- Ti2Si (I4/mcm): r²SCAN ρph(300 K) along the best-conducting direction (r2SCAN, SOC-corrected where applicable) 17.10 micro-ohm cm
- Zr3InN (Cmcm, orthorhombic), spin-orbit: if heavy: r²SCAN ρph(300 K) along the best-conducting direction (r2SCAN, SOC-corrected where applicable) 17.06 micro-ohm cm, maximum-to-minimum directional resistivity ratio from r2SCAN with any spin-orbit coupling correction 5.38, r2SCAN Ziman electron-phonon resistivity at 77 K, SOC-corrected where applicable 4.67 micro-ohm cm, (1/ρ)(dρ/dT) of the phonon-limited resistivity at 300 K in r2SCAN with any SOC correction 0.379 % per K, electron Drude lifetime τD at T = 300 K from r2SCAN, with spin–orbit correction if any 11.6 fs, r2SCAN plasma energy including any spin-orbit correction 3.55 eV